Simulation summary

According to one-shot HSE06 on r2SCAN+rVV10 orbitals and geometries, an unsupported (111) nanosheet comprising 3 cationic layers of orthorhombic Pca21-HfO₂ (polar axis c, with 4 × (O replaced by 2 F) on each face per 45 Å² cell) (remark: not checked against measurements; includes the effect of the field from its faces' net charge; it may have no barrier to the lower form; only metastable) has an excess energy per surface area (mean of both faces, relative to the crystal and free HF and H2O at 0 K) of -0.765 J/m², an energy relative to the bulk monoclinic (P21/c) phase and free HF and H2O at 0 K of -285.5 meV per cation and an energy change from the bare film (per O replaced by 2 F, taking up HF and giving off H2O, negative if favorable) of -1.440 eV.